Computed values

| Crystal | Symmetry | Functional | Remark | Result |
|---|---|---|---|---|
| NiPdSi2 | P21/m | DFT-r2SCAN | - | elastic stiffness constant C11 272 GPa; elastic stiffness constant C12 150 GPa; elastic stiffness constant C13 111 GPa; elastic stiffness constant C22 213 GPa; elastic stiffness constant C23 152 GPa; elastic stiffness constant C33 243 GPa |
| C2H5O3Re | P21/c | r²SCAN+rVV10 | - | elastic stiffness constant C44 7.0 GPa; elastic stiffness constant C55 4.3 GPa; elastic stiffness constant C66 7.9 GPa; elastic stiffness constant C15 -0.8 GPa; elastic stiffness constant C25 3.2 GPa; elastic stiffness constant C35 -3.1 GPa |
| AlB2-type ThNi2 | - | DFT-r2SCAN | elastically unstable | elastic stiffness constant C11 151 GPa; elastic stiffness constant C12 159 GPa; elastic stiffness constant C13 93.6 GPa; elastic stiffness constant C33 144 GPa; elastic stiffness constant C44 13.6 GPa |
| Ru3IrO8 | Immm | DFT-r2SCAN | - | elastic stiffness constant C11 571 GPa; elastic stiffness constant C12 181 GPa; elastic stiffness constant C13 185 GPa; elastic stiffness constant C22 506 GPa; elastic stiffness constant C23 46.6 GPa; elastic stiffness constant C33 523 GPa |
| Sr2ScInTe5 | Cmc21 | r²SCAN+rVV10 | - | elastic stiffness constant C44 17.0 GPa; elastic stiffness constant C55 25.0 GPa; elastic stiffness constant C66 17.6 GPa |
| K6Si2O7 | P21/c | DFT-r2SCAN | - | elastic stiffness constant C44 28.2 GPa; elastic stiffness constant C55 23.1 GPa; elastic stiffness constant C66 25.0 GPa; elastic stiffness constant C15 0.3 GPa; elastic stiffness constant C25 2.9 GPa; elastic stiffness constant C35 -0.3 GPa |
| TiTa2O6 | C2/m | r²SCAN+U | - | elastic stiffness constant C44 69.6 GPa; elastic stiffness constant C55 129 GPa; elastic stiffness constant C66 65.7 GPa; elastic stiffness constant C15 -48.2 GPa; elastic stiffness constant C25 62.7 GPa; elastic stiffness constant C35 -38.9 GPa |
| KVP2S7 | C2 | DFT-r2SCAN | - | elastic stiffness constant C44 4.5 GPa; elastic stiffness constant C55 6.2 GPa; elastic stiffness constant C66 17.8 GPa; elastic stiffness constant C15 4.0 GPa; elastic stiffness constant C25 -2.3 GPa; elastic stiffness constant C35 0.3 GPa |
| BaZrV2O8 | P-3m1 | DFT-r2SCAN | - | elastic stiffness constant C11 132 GPa; elastic stiffness constant C12 67.1 GPa; elastic stiffness constant C13 37.6 GPa; elastic stiffness constant C33 98.2 GPa; elastic stiffness constant C44 27.5 GPa; elastic stiffness constant C14 11.4 GPa |
| Fe3InSn2 | P6/mmm | DFT-r2SCAN | - | elastic stiffness constant C11 191 GPa; elastic stiffness constant C12 69.5 GPa; elastic stiffness constant C13 37.0 GPa; elastic stiffness constant C33 215 GPa; elastic stiffness constant C44 46.9 GPa |
| Sc5Pd2Bi | I4/mcm | DFT-r2SCAN | - | elastic stiffness constant C11 107 GPa; elastic stiffness constant C12 63.4 GPa; elastic stiffness constant C13 75.4 GPa; elastic stiffness constant C33 86.5 GPa; elastic stiffness constant C44 43.7 GPa; elastic stiffness constant C66 18.2 GPa |
| Cu2V2O7 | P-1 | DFT-r2SCAN | - | elastic stiffness constant C45 -2.6 GPa; elastic stiffness constant C46 -2.3 GPa; elastic stiffness constant C56 -2.7 GPa |
| orthorhombic perovskite YGaO3 | - | DFT-r2SCAN | - | elastic stiffness constant C44 99.3 GPa; elastic stiffness constant C55 82.5 GPa; elastic stiffness constant C66 131 GPa |
| Y2CoGa4Ge2 | I4/mmm | DFT-r2SCAN | - | elastic stiffness constant C11 178 GPa; elastic stiffness constant C12 44.9 GPa; elastic stiffness constant C13 49.5 GPa; elastic stiffness constant C33 188 GPa; elastic stiffness constant C44 50.0 GPa; elastic stiffness constant C66 61.2 GPa |
| Ti4CrSb2 | I4/mcm | DFT-r2SCAN | - | elastic stiffness constant C11 160 GPa; elastic stiffness constant C12 41.9 GPa; elastic stiffness constant C13 37.7 GPa; elastic stiffness constant C33 143 GPa; elastic stiffness constant C44 46.9 GPa; elastic stiffness constant C66 70.7 GPa |
| RbScHBP2O9 | P-1 | DFT-r2SCAN | - | elastic stiffness constant C44 40.6 GPa; elastic stiffness constant C55 39.7 GPa; elastic stiffness constant C66 49.4 GPa; elastic stiffness constant C14 -12.7 GPa; elastic stiffness constant C15 -1.2 GPa; elastic stiffness constant C16 -0.6 GPa |
| Sr3Au4Ga4 | Immm | DFT-r2SCAN | - | elastic stiffness constant C11 73.7 GPa; elastic stiffness constant C12 36.1 GPa; elastic stiffness constant C13 54.3 GPa; elastic stiffness constant C22 104 GPa; elastic stiffness constant C23 64.3 GPa; elastic stiffness constant C33 99.6 GPa |
| La3Pd4Si2 | C2/m | DFT-r2SCAN | - | elastic stiffness constant C11 119 GPa; elastic stiffness constant C12 77.6 GPa; elastic stiffness constant C13 73.1 GPa; elastic stiffness constant C22 147 GPa; elastic stiffness constant C23 83.2 GPa; elastic stiffness constant C33 117 GPa |
| Ag2VO2(AsO4) | P-1 | DFT-r2SCAN | - | elastic stiffness constant C11 108 GPa; elastic stiffness constant C12 63.4 GPa; elastic stiffness constant C13 39.2 GPa; elastic stiffness constant C22 183 GPa; elastic stiffness constant C23 42.7 GPa; elastic stiffness constant C33 77.8 GPa |
| Sr2GdCu2GaO7 | Ima2 | DFT-r2SCAN | - | elastic stiffness constant C11 186 GPa; elastic stiffness constant C12 78.0 GPa; elastic stiffness constant C13 72.0 GPa; elastic stiffness constant C22 233 GPa; elastic stiffness constant C23 87.0 GPa; elastic stiffness constant C33 258 GPa |
| BaSrSb2As2 | Pm | r²SCAN+rVV10 | - | elastic stiffness constant C11 69.6 GPa; elastic stiffness constant C12 31.2 GPa; elastic stiffness constant C13 30.5 GPa; elastic stiffness constant C22 87.7 GPa; elastic stiffness constant C23 10.0 GPa; elastic stiffness constant C33 67.2 GPa |
| Sc2Te3 | P-1 | r²SCAN+rVV10 | - | elastic stiffness constant C45 -0.3 GPa; elastic stiffness constant C46 -2.0 GPa; elastic stiffness constant C56 -0.1 GPa |
| Y3AlO6 | R-3 | DFT-r2SCAN | - | elastic stiffness constant C11 289 GPa; elastic stiffness constant C12 105 GPa; elastic stiffness constant C13 122 GPa; elastic stiffness constant C33 209 GPa; elastic stiffness constant C44 65.2 GPa; elastic stiffness constant C14 -7.8 GPa |
| VNi4Al5 | P4/mmm | DFT-r2SCAN | - | elastic stiffness constant C11 240 GPa; elastic stiffness constant C12 106 GPa; elastic stiffness constant C13 126 GPa; elastic stiffness constant C33 200 GPa; elastic stiffness constant C44 136 GPa; elastic stiffness constant C66 103 GPa |
| Pd5Pt4 | I4/mmm | DFT-r2SCAN | elastically unstable | elastic stiffness constant C11 201 GPa; elastic stiffness constant C12 232 GPa; elastic stiffness constant C13 182 GPa; elastic stiffness constant C33 353 GPa; elastic stiffness constant C44 84.0 GPa; elastic stiffness constant C66 131 GPa |
| NaLi2PO4 | Pnma | DFT-r2SCAN | - | elastic stiffness constant C11 96.9 GPa; elastic stiffness constant C12 67.2 GPa; elastic stiffness constant C13 19.0 GPa; elastic stiffness constant C22 158 GPa; elastic stiffness constant C23 52.6 GPa; elastic stiffness constant C33 123 GPa |
| Ag6InF12 | R-3 | DFT-r2SCAN | - | elastic stiffness constant C15 -1.6 GPa |
| Y2ScSe4 | Imma | r²SCAN+rVV10 | - | elastic stiffness constant C11 101 GPa; elastic stiffness constant C12 48.8 GPa; elastic stiffness constant C13 22.4 GPa; elastic stiffness constant C22 122 GPa; elastic stiffness constant C23 19.9 GPa; elastic stiffness constant C33 156 GPa |
| Sc2Mo3Si4 | Pnma | DFT-r2SCAN | - | elastic stiffness constant C44 128 GPa; elastic stiffness constant C55 109 GPa; elastic stiffness constant C66 97.8 GPa |
| ZrPdAu2 | Pmmn | DFT-r2SCAN | - | elastic stiffness constant C11 265 GPa; elastic stiffness constant C12 134 GPa; elastic stiffness constant C13 108 GPa; elastic stiffness constant C22 180 GPa; elastic stiffness constant C23 148 GPa; elastic stiffness constant C33 273 GPa |
| MgIn5 | Cmmm | DFT-r2SCAN | elastically unstable | elastic stiffness constant C11 55.7 GPa; elastic stiffness constant C12 39.6 GPa; elastic stiffness constant C13 38.8 GPa; elastic stiffness constant C22 49.3 GPa; elastic stiffness constant C23 43.1 GPa; elastic stiffness constant C33 50.6 GPa |
| CaMg3Rh | P21/m | DFT-r2SCAN | elastically unstable | elastic stiffness constant C46 7.6 GPa |